DFT results

Calculations on the gas-phase dissociative electron attachment e⁻ + MoCpCl(CO)2 → MoCl(CO)2⁻ + Cp with B2GP-PLYP-D3(BJ)//ωB97X-D3(BJ) (remark: not checked against measurements; a ground state's spin is unsure) yield a 0 K thermochemical threshold energy of 1.75 eV.
Experimentally, Si (Fd-3m) has a defect level below the conduction band of 0.14 eV (single crystal, for Ru, acceptor, interstitial, DLTS). Calculations on a Ru_i center in diamond cubic Si (space group Fd-3m, cubic) (ground-state configuration in each charge state) with DFT-r2SCAN (remark: one charge would lose its carrier to a band) yield an E(0/−1) - E_VBM of 0.79 eV, a shift per unit pressure of the (0/-1) defect level measured from the valence band edge, E_T − E_V of -17 meV/GPa and a d(E_C − E_T)/dp, 0/-1 level of -1 meV/GPa.
With HSE06 ΔSCF on r²SCAN geometries, we obtain for a Ga atom (neighbours O at 1.88, 1.91 and 1.96 Å; H at 1.67 and 1.77 Å; nearest metal Zn at 3.04 Å; 1.67 Å from the defect) at an O vacancy holding two H (charge 0; as two H on metals; the missing O was bonded to 3 In and 1 Ga; nearest metals Ga at 1.7 Å, In at 2.1 Å, In at 2.3 Å, In at 2.6 Å and Zn at 3.4 Å) in amorphous InGaZnO4 (remark: not checked against measurements; a learned potential made the glass) a Ga 2p chemical shift in binding energy, referenced to the average of all Ga sites in the defect-free film of 0.32 eV.
Calculations on the gas-phase dissociative electron attachment e⁻ + Ta(NEt2) → Ta + NEt2⁻ with B2GP-PLYP-D3(BJ)//ωB97X-D3(BJ) (remark: not checked against measurements; spin-contaminated; an atom's spin-orbit lowering may be too small) yield a 0 K thermochemical threshold energy of 2.92 eV.
Calculations on the reaction Be (adatom) + Ga (top layer) → Be (top layer) + Ga (adatom) (an adatom's exchange into the top layer) on clean GaAs(110) (1.35 nm² cell) with transition-state theory on rev-vdW-DF2//r²SCAN+rVV10 (remark: not checked against measurements) yield a log10 of the rate coefficient for crossing the barrier, in s⁻¹, at 400 °C of 11.1, a log10 of the rate coefficient for crossing the barrier, in s⁻¹, at 550 °C of 11.4 and a log10 of the rate coefficient for crossing the barrier, in s⁻¹, at 700 °C of 11.6.
Calculations on a single antimony solute atom on a substitutional site 3.9 Å below the (100) surface of palladium with rev-vdW-DF2 yield a vertical position of Sb above the clean surface's outermost atoms of -3.83 Å, a Sb offset from the lattice site of 0.05 Å, a closest antimony–palladium contact distance of 2.77 Å, a net charge on antimony (Bader partitioning) of 0.79 e and a maximum displacement of the host atoms of 0.09 Å.
Calculations on a neutral C atom on Si's site in chlorine-terminated Si(110) surface (surface supercell of 1.25 nm²) with HSE06-D3(BJ)//r²SCAN+rVV10 (remark: r2SCAN+rVV10 missed its lab check; includes the strain of a crowded layer) yield a ΔE_seg from layer 6 to the surface layer, negative when the atom prefers the surface layer of -0.21 eV, a total-energy difference E_2nd layer − E_6th layer of -0.78 eV, a subsurface segregation energy from layer 6 to layer 3, negative if favored of -0.23 eV and a segregation energy from the sixth to the fourth atomic layer, negative if favourable of -0.09 eV.
With DFT (LDA), we obtain for wurtzite AlN with 16.7% Y on the cation sublattice ((0001) film, -1% biaxial strain, one Al40Y8N48 SQS) (remark: the same calculation in r2SCAN+rVV10 missed its lab check) an electromechanical coupling coefficient k_t² of 9.2 %.
Calculations on the reaction 1/2 I2(g) → I(surface) on bare NiAl(110) following iodine adsorption, 4.3 × 10¹⁴ cm⁻² I added (cell area 0.92 nm²) with rev-vdW-DF2//r²SCAN+rVV10 (remark: r2SCAN+rVV10 missed its lab check) yield a mean reaction energy between zero coverage and this coverage of -1.61 eV and a mean ΔE_rxn from 1.1 nm⁻² up to this coverage of -1.62 eV.
Calculations on the reaction Co(iPr-amd)2(g) + AlI3(g) → CoAl(s) + 2 CH3CN(g) + 7/2 C2H4(g) + 2 HCN(g) + 3/2 I2(g) + 3 CH4(g) (iPr-amd: N,N'-diisopropylacetamidinate) with ωB97M-V with measured sublimation enthalpies and rev-vdW-DF2's formation energy of the solid (remark: this method missed its lab check) yield a reaction enthalpy at 298 K of 7.29 eV.
Calculations on S in place of one Co atom 1.9 Å below the ferromagnetic Co(0001) surface with rev-vdW-DF2 yield a vertical position of S above the clean surface's outermost atoms of -2.12 Å, a S offset from the lattice site of 0.18 Å, a closest sulfur–cobalt contact distance of 2.35 Å, a net charge on sulfur (Bader partitioning) of -0.68 e, a change in the slab's magnetic moment of -1.7 μB and a maximum displacement of the host atoms of 0.05 Å.
Calculations on an unsupported w-AlN(10-10) film (P6_3mc, 6 cation layers) (2×1 slab model with a 31 Å² cross section, 3 HF added to each of its two faces) with r²SCAN+rVV10 (remark: not checked against measurements; some molecules are loosely bound and turn easily; sensitive to the arrangement of H; the k-mesh can miss a band edge) yield an ionization energy averaged over both surfaces of 8.54 eV, a mean electron affinity of the two faces of 3.39 eV and a calculated electronic band gap (counting any surface states) of 5.15 eV.
With ωB97X-D3(BJ), we obtain for gaseous MnBr2⁻ (quintet, anion of: manganese dibromide) a distance from central Mn to ligand Br of 2.374 Å and an angle between two Mn–Br bonds of 180 degrees.
With B2GP-PLYP-D3(BJ)//ωB97X-D3(BJ), we obtain for the gas-phase dissociation InH2(OMe) → InH(OMe) + H (remark: not checked against measurements) an energy required to break the bond at T = 0 K of 2.85 eV.
Calculations on an O atom (neighbours In at 2.09 Å (which has 4 O), In at 2.15 Å (6 O), In at 2.16 Å (3 O); 2.3 Å from the defect) at an O vacancy (charge 0; the missing O was bonded to 2 In and 2 Zn; nearest metals In at 1.7 Å, Zn at 2.2 Å, In at 2.4 Å, Zn at 2.6 Å and Zn at 3.3 Å) in amorphous indium-zinc oxide (2:1 In:Zn) with DFT-r2SCAN (remark: such values missed their lab check; a learned potential made the glass) yield a ¹⁷O quadrupole coupling constant (C_Q) of 5.34 MHz and an EFG asymmetry parameter η of 0.16.
With r²SCAN ΔSCF on r²SCAN+rVV10 geometries, we obtain for a surface O atom (bonded to Si, and to Si of the adsorbate; 0.8 Å below the adsorbate-free surface's top heavy atom) beside reacted SiCl4 (split into Cl3Si (on O) and Cl (on Si)) on dried amorphous SiO2, with strained, exposed Si and 1.4 free OH per nm² (coverage 0.69 per nm²) (remark: its lab check passed, but had no case like this; one small patch, and a learned potential made the glass; the surface is metastable, as it has a lower form; other products may be lower) an O 1s binding energy (referenced to the vacuum level of the adsorbate-free surface, calibrated to one measured line) of 538.33 eV, a XPS chemical shift of O 1s from the substrate component of 0.17 eV, an initial-state term of ΔE_B(O 1s) relative to the substrate line of 0.30 eV and a core-hole screening contribution to the O 1s BE shift relative to the substrate signal of -0.13 eV.